With ωB97M-V/SMD//B3LYP-D4 with no outer waters, we obtain for [VOCl(OH)(H₂O)₂](aq) (distorted trigonal bipyramidal, doublet) a HOMO energy of -9.644 eV, a LUMO energy (may be a diffuse state) of 0.502 eV, a continuum solvation energy of -124.7 kJ/mol and a dipole moment of 4.68 D.

With r2SCAN, we obtain for the vacancy-In pair (VO–InHf) in monoclinic hafnium dioxide in P2₁/c, #14 (O site with Hf coordination number 3 and average bond distance 2.08 Å, supercell moment 1 μB for charge 0, 0 μB for charge -1) (remark: one charge is never the lowest (negative U); one vibration describes it poorly; such barriers missed their lab check, and real ones can be far lower) a classical capture barrier from the configuration-coordinate curves (electron capture at charge 0) of 0.13 eV and a Marcus capture barrier (electron capture at charge 0) of 0.08 eV.